Simulation summary

alpha-aluminum(III) oxide, Ir_Al center, charge +3, spin 3/2, about C3 symmetry, nucleus: Ir with 6 O at 1.87 to 1.94 Å, part of the defect and with the most spin by HSE06 hybrid DFT -> net spin on the atom (in its Voronoi cell) 1.559 electrons, net s spin on the atom (in its PAW sphere) 0.087 electrons, net p spin on the atom (in its PAW sphere) 0.010 electrons, net d spin on the atom (in its PAW sphere) 1.583 electrons
ordered In0.25Al0.75P (P-43m), W_i center, ordered alloy by r2SCAN with HSE06 band edges (remark: a lower state may be missing) -> zero phonon line (hole capture at charge 0) 1.32 eV, relaxation energy (hole capture at charge 0) 0.18 eV, mean phonon energy (hole capture at charge 0) 38 meV, lower bound on the Huang Rhys factor (hole capture at charge 0) 4.6, classical barrier to nonradiative capture (hole capture at charge 0) 1.84 eV, emission width at 300 K (hole capture at charge 0) 0.24 eV
ZB indium monophosphide, Au_In center, charge +1, spin 3/2, about Td symmetry, nucleus: In with 4 P at 2.56 Å, 7.24 Å from the atom with the most spin, mean of 12 alike by PBEsol on HSE06 geometries (remark: the ground state is unsure; a mean over unlike nuclei or directions; not a gapped ground state in this method) -> net spin on the atom (in its Voronoi cell) 0.003 electrons
the gas-phase dissociative ionization e⁻ + NbCl5(SMe2) → NbCl4(SMe2) + Cl⁺ + 2 e⁻ by PBE0-D3(BJ)//ωB97X-D3(BJ) (remark: not checked against measurements) -> thermochemical threshold energy at 0 K 15.83 eV
α-cristobalite SiO2(101) with 4.9 single silanols per nm², band of the bend of OH bonded to Si (the higher in wavenumber of 2 such; one mode per cell) at the reacting site after the step Ge-O-H* + Hf(NMe2)4 → Ge-O-Hf(NMe2)3* + HNMe2 (earlier: GeCl4 binds at O-H and loses Cl as HCl, then H2O replaces the grafted group's Cl with OH, releasing HCl (three times)), 1.6 nm² cell by DFT (PBEsol) (remark: such values missed their lab check in r2SCAN+rVV10; the product may have lower forms) -> harmonic wavenumber 1111 cm-1
a regular Ge-Ge bond with added 2 H near the interface of GeO2 on Ge(001), 1.1 Å into the Ge from interface 1 by HISS (remark: one site in one model; the passivant doesn't stay bonded at the defect; its depth differs with its charge; the same calculation in HSE06 missed its lab check) -> transition level above valence band of Ge (+2/0) 0.23 eV
titanium disilicide (Cmcm), C49 structure with a < c < b, shear stress on (010) along [100] only, all other components zero by DFT (PBEsol) (remark: not checked against measurements; in r2SCAN an instability sets in before the peak) -> engineering shear strain at the peak stress 22.8 %
carbon (Fd-3m), interstitial Cu atom at an intrinsic stacking fault (ISF) on (111), charge state +1 by PBEsol on rescaled r2SCAN geometries (VASP) (remark: not checked against measurements) -> segregation energy (on the lowest site in the fault, negative if bound) -1.199 eV
amorphous InGaZnO4, O atom (bonded to 3 In and 1 Ga; 3.40 Å from the defect) at an O vacancy with one H 3.5 Å away (charge -1; as H on metal; the missing O was bonded to 3 In and 1 Ga; the metals nearest to the vacant site are In at 1.6 Å, In at 1.8 Å, In at 2.2 Å, Zn at 3.5 Å and Ga at 3.6 Å) by r2SCAN meta-GGA (remark: such values missed their lab check; a learned potential made the glass; metals trap two of the electrons, and in HSE06 such forms are almost never as stable as charge +1) -> quadrupole coupling C_Q of ¹⁷O 1.58 MHz, field-gradient asymmetry η 0.81
near-interface V_O–H complex for Hf0.5Zr0.5O2/SiO2 on Si(001), 0.1 Å into the amorphous SiO2 from interface 2, the first interface of SiO2 with Hf0.5Zr0.5O2 by HISS (remark: one site in one model; not checked against measurements) -> binding energy (positive if bound) relative to a free H atom (charge +1 before and after) 3.69 eV, binding energy (positive if bound) relative to a free H atom (Fermi level at the VBM of Si) 2.63 eV, binding energy (positive if bound) relative to a free H atom (Fermi level at mid-gap of Si) 3.34 eV, binding energy (positive if bound) relative to a free H atom (Fermi level at the CBM of Si) 3.60 eV
a Ga vacancy with added H near the interface of Al2O3 on GaN(0001), 3.4 Å into the GaN from interface 1, the Ga face, (0001), of GaN against Al2O3 by HSE06 hybrid DFT (remark: one site in one model; the defect moves or rebonds away from this site) -> net spin moment (charge state +2) 0.00 μB, length of the H atom's shortest bond, to N (charge state +2) 1.054 Å, intrinsic atomic orbital (IAO) charge of the H atom (charge state +2) 0.29 e
β-trisilicon tetranitride (P6_3/m), Ti_Si-Si_N, most stable configuration of each charge state by DD-r2SCAN (remark: not checked against measurements) -> relaxation volume (charge +1, Fermi level at the valence band top) 17.8 Å³, relaxation volume (charge +1, Fermi level at the conduction band bottom) 20.1 Å³, slope of the formation energy with tensile biaxial strain in the (001) plane (charge +1, Fermi level at the valence band top) -638 meV/%, slope of the formation energy with tensile strain under uniaxial stress along [100] (charge +1, Fermi level at the valence band top, minimum over orientations) -326 meV/%, slope of the formation energy with tensile strain under uniaxial stress along [100] (charge +1, Fermi level at the valence band top, maximum over orientations) -84 meV/%
reactant-side complex (gas-phase protolysis, NbI5 + H2O2 → Nb(OOH)I4 + HI), multiplicity: singlet by PW6B95-D3(BJ)//ωB97X-D3(BJ) (remark: not checked against measurements) -> enthalpy at 298 K relative to the separated reactants -55.8 kJ/mol
H interstitial in amorphous In-Ta-O (In:Ta = 5:1), average over sites by DD-PBE0 (remark: a learned potential made the glass; not checked against measurements; some of its traps are shallow in r2SCAN, and may ionise in a larger cell) -> energy as a hydroxyl beside two trapped electrons less that as a hydride (charge -1) -0.62 eV
reaction Si(CH3)2(N(CH3)2)(OH)(g) + H2O(g) → Si(CH3)(N(CH3)2)(OH)2(g) + CH4(g) by PW6B95-D3(BJ)//ωB97X-D3(BJ) (remark: the same calculation in ωB97M-V missed its lab check on activation energies) -> activation enthalpy at 298 K (from separated reactants, singlet path) 169.1 kJ/mol
the reaction HCOOH* → CHOH* + O* on Ir(111) precovered with 1.9 (MeCp) per nm², 1.61 nm² cell by r2SCAN+rVV10//rev-vdW-DF2 (remark: not checked against measurements) -> reaction energy (each species adsorbed separately) 0.10 eV
amorphous In-Ga-Zn oxide (In:Ga:Zn = 5:1:3), Zn atom (bonded to 4 O; 3.96 Å from the defect) at interstitial H (charge -1; as H on metal; nearest metals In at 1.8 Å, In at 1.9 Å, Zn at 2.7 Å, Zn at 3.4 Å and In at 3.4 Å) by LAK on r2SCAN geometries (remark: such values missed their lab check; a learned potential made the glass; usually not the lowest form at this charge; includes a lasting rearrangement of the glass) -> quadrupole coupling C_Q of ⁶⁷Zn 20.0 MHz
Si DB backed by three O atoms near the Si0.5Ge0.5(001)/SiO2 interface, Si0.5Ge0.5 strained to Si, 3.6 Å into the amorphous SiO2 from interface 2, total charge 0, reaction: Si-H + NH3 → Si-NH2 + H2 by HISS (remark: one path at one site in one model; an end point may not be fully relaxed; the reactants have a lower arrangement; the products have a lower arrangement; not checked against measurements) -> reaction energy (final less initial state) -0.25 eV
TiN(100) surface, no adsorbates or surface termination groups, reaction B2H6 → H* + B2H5* (dissociative adsorption), 1.16 nm² slab cell by r2SCAN+rVV10 (remark: this method missed its lab check on barriers; a lower path may exist) -> activation barrier (from the adsorbed state) 1.56 eV, transition-state energy (relative to the separated reactants) 1.02 eV, reverse barrier 0.45 eV, overall barrier (largest rise from any state to a later one) 1.56 eV
aqueous reduction [Cu(C4H4O4)(H2O)5] + e⁻ → [Cu(C4H4O4)(H2O)]⁻ + 4 H2O, ligand, in any protonation state: succinate by r2SCAN-D4/SMD//B3LYP-D4 with no outer waters and a literature proton hydration energy (remark: the same calculation in ωB97M-V/SMD missed its lab check; the method's mean absolute error on like measurements is 0.26 V) -> standard reduction potential vs SHE -0.10 V
(V_O + 2F) defect near the interface of orthorhombic Hf0.5Zr0.5O2(100) on an amorphous SiO2 layer, 5.7 Å into the a-SiO2 from interface 1 by r2SCAN meta-GGA (remark: one site in one model; not checked against measurements) -> binding energy (positive if bound) relative to 2 free F atoms (charge 0 before and after) 11.87 eV, binding energy (positive if bound) relative to 2 free F atoms (Fermi level at the CBM of orthorhombic Hf0.5Zr0.5O2) 11.87 eV
AlHF2 adsorbed on Al-terminated NiAl(100) by detailed balance with unit sticking on rev-vdW-DF2 (remark: this method missed its lab check on binding energies) -> log10 of the desorption rate constant in s⁻¹ (200 °C) -8.8, log10 of the desorption rate constant in s⁻¹ (300 °C) -4.3, log10 of the desorption rate constant in s⁻¹ (400 °C) -1.1
gaseous Cu(acac)(C2Me2), name: (acetylacetonato)(2-butyne)copper by binary-encounter-Bethe (BEB) theory on Hartree-Fock orbitals with an ωB97M-V threshold (remark: not checked against measurements) -> electron-impact ionization rate coefficient (Maxwellian electrons, kT = 2 eV) 6.7e-16 m³/s, electron-impact ionization rate coefficient (Maxwellian electrons, kT = 3 eV) 4.5e-15 m³/s, electron-impact ionization rate coefficient (Maxwellian electrons, kT = 5 eV) 2.8e-14 m³/s, electron-impact ionization rate coefficient (Maxwellian electrons, kT = 10 eV) 1.5e-13 m³/s
antipolar Pbca phase of HfO2 with Tb substituted on 12.5% of the cation sites and 3.12% of the O sites vacant for charge compensation, zero stress, one Hf28Tb4O62 special quasirandom structure (SQS) by r2SCAN+rVV10 (remark: not checked against measurements) -> energy relative to the polar Pca21 phase -4.3 meV per formula unit